r2SCAN+rVV10 with HSE06 band edges predicts that the SiH/MoTeS vdW heterojunction (remark: this method failed a lab check: barrier for holes) has a VBM of MoTeS relative to SiH of -0.693 eV.
r2SCAN+rVV10 with HSE06 band edges predicts that the SnS2/MoSi2N4 vdW heterojunction (remark: this method failed a lab check: barrier for holes) has a VBM of MoSi2N4 relative to SnS2 of 1.40 eV.
r2SCAN+rVV10 with HSE06 band edges gives the MoSSe/WSe2 vdW heterojunction (remark: this method failed a lab check: barrier for holes) a VBM of WSe2 relative to MoSSe of 0.339 eV.
r2SCAN+rVV10 with HSE06 band edges predicts that MoS2 on phosphorene (remark: this method failed a lab check: barrier for holes) has a VBM of phosphorene relative to MoS2 of 0.821 eV.
r2SCAN+rVV10 with HSE06 band edges predicts that the HfSSe/WSTe vdW heterojunction (remark: unreliable, as it has next to no gap; this method failed a lab check: barrier for holes) has a VBM of WSTe relative to HfSSe of 1.25 eV.
r2SCAN+rVV10 with HSE06 band edges predicts that SnSe2 on MgAl2S4 (remark: this method failed a lab check: barrier for holes) has a VBM of MgAl2S4 relative to SnSe2 of 0.559 eV.
r2SCAN+rVV10 with HSE06 band edges predicts that WSSe on WSeS (remark: this method failed a lab check: barrier for holes) has a VBM of WSeS relative to WSSe of -0.659 eV.
r2SCAN+rVV10 with HSE06 band edges gives WSeS on Mo0.5W0.5S2 (remark: this method failed a lab check: barrier for holes) a VBM of Mo0.5W0.5S2 relative to WSeS of -0.145 eV.